First-principles data

## Ru impurity at the Σ5 (310)[001] symmetric tilt grain boundary in face-centered cubic Rh, area per solute atom of 0.91 nm²
PBEsol results
remark: the same calculation in r2SCAN missed its lab check
segregation energy at the preferred site with respect to the substitutional position in bulk Rh (negative = exothermic): -0.09 eV